compound & system & theory & remark & result \\
\hline
elementary step SiHCl3* → SiHCl2* + Cl* over Ni/Si-terminated NiSi(111) with 7.8 Ni adatoms per nm² & surface cell area 1.16 nm² & RPBE//rev-vdW-DF2 & not checked against measurements; an adsorbed state may be short-lived; it may split as it lands & ΔE of reaction with adsorbates at infinite separation -1.04 eV \\
Al(C2H5)I(ads) → Al(C2H5)(ads) + I(ads) on Al/Cu-terminated θ-CuAl2(101) & - & r2SCAN+rVV10//rev-vdW-DF2 & this method puts whole depositions too far uphill & ΔE of reaction with adsorbates at infinite separation -0.27 eV \\
the reaction Ta(CH3O)4(NH2)* → Ta(CH3O)3(NH2)* + CH3O* on N-terminated ε-TaN(10-11) & - & r2SCAN+rVV10//rev-vdW-DF2 & this method puts whole depositions too far uphill; a bond is so stretched that an adsorbate may be little more than its pieces & ΔE of reaction with adsorbates at infinite separation -1.36 eV \\
otherwise adsorbate-free GaSb(110) surface & reaction C2H5* → H* + C2H4(g) (β-hydride elimination; the group's β H atom goes to a surface Sb atom that is three or more bonds from its site) at two bonded surface atoms (Ga-C2H5 and bare Sb), 1.58 nm² surface cell & RPBE//r2SCAN+rVV10 & not checked against measurements & overall reaction energy, products separated 1.56 eV; reaction energy to separated products at the most favorable site found 0.99 eV; ΔE_rxn (adsorbed products, before desorption) 1.92 eV; E_des (product) -0.36 eV \\
Si(100)-2×1 with the dangling bond of every dimer atom saturated by one F & etch step (*Si)SiF3 + Br2(g) → *SiBr + SiBrF3(g) (Br2 breaking the last Si-Si back bond; once the site has reacted with 2 F2), 1.18 nm² surface cell & RPBE//r2SCAN+rVV10 & not checked against measurements; may include the relief of strain in an etched pit & ΔE_rxn with reactants and products at infinite separation -2.46 eV \\
non-crystalline ZrSiO4 & reaction Si-O + NH3 → Si-NH2 + H-O of one molecule with one Si-O bond, one scissile bond (1.64 Å, chosen for a low TS), attacked Si center bound to 4 O, leaving-group O to 1 Si and 2 Zr at 100° and 137° to the scissile bond & r2SCAN+rVV10 & this method missed its lab check on reaction energies; a learned potential made the glass; other bonds change too; the search is unsure in glasses with a metal & ΔE_r with respect to the isolated gas molecule and the empty glass host (exothermic if < 0) -0.21 eV \\
non-crystalline Ta3N5 & reaction Ta-N + HBr → Ta-Br + H-N of one molecule with one Ta-N bond, at one representative 2.04 Å Ta–N bond, attacked Ta coordinated by 5 N, leaving N by 4 Ta at 97°, 98° and 140° to that bond & r2SCAN+rVV10 & this method missed its lab check on reaction energies; a learned potential made the glass; other bonds change too; the search is unsure in glasses with a metal; the molecule splits at another bond first; the attacked bond doesn't fully break & ΔE_r with respect to the isolated gas molecule and the empty glass host (exothermic if < 0) 2.41 eV \\
reaction NiO(iPr-dad)* → NiO* + iPr-dad* on Ni(111) & iPr-dad: 1,4-diisopropyl-1,4-diazabutadiene & r2SCAN+rVV10//rev-vdW-DF2 & this method puts whole depositions too far uphill; its magnetic state may differ from rev-vdW-DF2's & ΔE of reaction with adsorbates at infinite separation 0.71 eV \\